At the r2SCAN+SOC level, triclinic C16H13Cl in P-1 shows a valence spin splitting of 0.00 meV, a valence spin splitting coefficient α of 0.00 eV Å, a conduction spin splitting of 0.00 meV and a conduction spin splitting coefficient α of 0.00 eV Å.
According to r2SCAN+SOC, monoclinic C10H10Cd2N4O10 in P21/c has a valence spin splitting of 0.00 meV, a valence spin splitting coefficient α of 0.00 eV Å, a conduction spin splitting of 0.00 meV and a conduction spin splitting coefficient α of 0.00 eV Å.
At the r2SCAN+SOC level, K3NaMgCl6 in R-3c shows a valence spin splitting of 0.00 meV, a valence spin splitting coefficient α of 0.00 eV Å, a conduction spin splitting of 0.00 meV and a conduction spin splitting coefficient α of 0.00 eV Å.
According to r2SCAN+SOC, Al2GeO4 in Ama2 has a valence spin splitting of 0.00 meV and a conduction spin splitting of 0.00 meV.
At the r2SCAN+SOC level, monoclinic CsRb2TlCl4 (cesium rubidium thallium chloride) in P2/m shows a valence spin splitting of 0.00 meV, a valence spin splitting coefficient α of 0.00 eV Å, a conduction spin splitting of 0.00 meV and a conduction spin splitting coefficient α of 0.00 eV Å.
At the r2SCAN+SOC level, CsUO3Cl in P21/m shows a valence spin splitting of 0.00 meV, a valence spin splitting coefficient α of 0.00 eV Å, a conduction spin splitting of 0.00 meV and a conduction spin splitting coefficient α of 0.00 eV Å.
At the r2SCAN+SOC level, WMn2P12 in C2/c shows a valence spin splitting of 0.00 meV, a valence spin splitting coefficient α of 0.00 eV Å, a conduction spin splitting of 0.00 meV and a conduction spin splitting coefficient α of 0.00 eV Å.
According to r2SCAN+SOC, monoclinic potassium dihydrogen phosphate in P21 has a valence spin splitting of 0.00 meV and a conduction spin splitting of 0.00 meV.
According to r2SCAN+SOC, monoclinic molybdenum trioxide in Pc has a valence spin splitting of 0.00 meV, a conduction spin splitting of 0.00 meV and a conduction spin splitting coefficient α of 0.09 eV Å.
At the r2SCAN+SOC level, cubic Sr4As2Te in Fd-3m shows a valence spin splitting of 0.00 meV, a valence spin splitting coefficient α of 0.00 eV Å, a conduction spin splitting of 0.00 meV and a conduction spin splitting coefficient α of 0.00 eV Å.
At the r2SCAN+SOC level, monoclinic C4H7BrINS2 in Cc shows a valence spin splitting of 12 meV, a valence spin splitting coefficient α of 0.11 eV Å, a conduction spin splitting of 9 meV and a conduction spin splitting coefficient α of 0.07 eV Å.
At the r2SCAN+SOC level, C9H6O8Pb2 in P-1 shows a valence spin splitting of 0.00 meV, a valence spin splitting coefficient α of 0.00 eV Å, a conduction spin splitting of 0.00 meV and a conduction spin splitting coefficient α of 0.00 eV Å.
According to r2SCAN+SOC, rhombohedral potassium iodate in R3 has a valence spin splitting of 47 meV, a valence spin splitting coefficient α of 0.34 eV Å, a conduction spin splitting of 56 meV and a conduction spin splitting coefficient α of 0.68 eV Å.
According to r2SCAN+SOC, trigonal SrSn(SO4)2 in P-3 has a valence spin splitting of 0.00 meV, a valence spin splitting coefficient α of 0.00 eV Å, a conduction spin splitting of 0.00 meV and a conduction spin splitting coefficient α of 0.00 eV Å.
At the r2SCAN+SOC level, triclinic C12H20N4O12P4 in P-1 shows a valence spin splitting of 0.00 meV, a valence spin splitting coefficient α of 0.00 eV Å, a conduction spin splitting of 0.00 meV and a conduction spin splitting coefficient α of 0.00 eV Å.
At the r2SCAN+SOC level, monoclinic C10H18BrNO4S in P21 shows a valence spin splitting of 1 meV and a conduction spin splitting of 0.00 meV.
At the r2SCAN+SOC level, triclinic C24H18N6 in P-1 shows a valence spin splitting of 0.00 meV, a valence spin splitting coefficient α of 0.00 eV Å, a conduction spin splitting of 0.00 meV and a conduction spin splitting coefficient α of 0.00 eV Å.
At the r2SCAN+SOC level, orthorhombic calcium pyroborate in P212121 shows a valence spin splitting of 1 meV and a conduction spin splitting of 0.00 meV.
According to r2SCAN+SOC, trigonal K3Li(SeO4)2 in P-3m1 has a valence spin splitting of 0.00 meV, a valence spin splitting coefficient α of 0.00 eV Å, a conduction spin splitting of 0.00 meV and a conduction spin splitting coefficient α of 0.00 eV Å.
According to r2SCAN+SOC, monoclinic C15H16N2O in Cc has a valence spin splitting of 0.00 meV and a conduction spin splitting of 0.00 meV.
According to r2SCAN+SOC, rhombohedral KPd2Se3 (potassium palladium selenide) in R-3m has a valence spin splitting of 0.00 meV, a valence spin splitting coefficient α of 0.00 eV Å, a conduction spin splitting of 0.00 meV and a conduction spin splitting coefficient α of 0.00 eV Å.
At the r2SCAN+SOC level, NaAgF6 in R-3 shows a valence spin splitting of 0.00 meV, a valence spin splitting coefficient α of 0.00 eV Å, a conduction spin splitting of 0.00 meV and a conduction spin splitting coefficient α of 0.00 eV Å.
At the r2SCAN+SOC level, K2YGaCl6 in R3 shows a valence spin splitting of 0.00 meV, a conduction spin splitting of 8 meV and a conduction spin splitting coefficient α of 0.11 eV Å.
According to r2SCAN+SOC, orthorhombic Cs2ZnSiSe4 in Fddd has a valence spin splitting of 0.00 meV, a valence spin splitting coefficient α of 0.00 eV Å, a conduction spin splitting of 0.00 meV and a conduction spin splitting coefficient α of 0.00 eV Å.